Simulation summary

Q: What does RPBE on r2SCAN+rVV10 geometries give for a ferroelectric Pca2_1 HfO₂(001) film sandwiched between W(110) electrodes under short-circuit conditions (8 cation planes thick, bcc W strained to fit the film, abrupt single-domain model, polarization counted from cubic fluorite, with 1/2 H added for each outermost cation at its top interface) (remark: not checked against measurements; such voltages were far off in lab checks, mostly with the wrong sign)?
A: The built-in potential Vbi (n-type Schottky barrier at the top electrode minus that at the bottom, at D = 0) is 0.01 V.

Q: What does TASK on r2SCAN+rVV10 geometries give for a ferroelectric Pca2_1 Hf₀.₅Zr₀.₅O₂(001) film sandwiched between W(110) electrodes under short-circuit conditions (8 cation planes thick, ordered alloy, bcc W strained to fit the film, abrupt single-domain model, polarization counted from cubic fluorite, with Sr in place of all the outermost cations and 1 O removed for each outermost cation at its top interface) (remark: not checked against measurements; such voltages were far off in lab checks, mostly with the wrong sign)?
A: The built-in potential Vbi (n-type Schottky barrier at the top electrode minus that at the bottom, at D = 0) is -0.27 V.